{"formula": "Ga4TeSe3", "sg": "P3m1, #156", "case": "carriers: holes", "xc": "full matrix elements in PBEsol, on HSE06's bands", "hole mobility μh (full matrix elements) [cm2/V·s]": 140}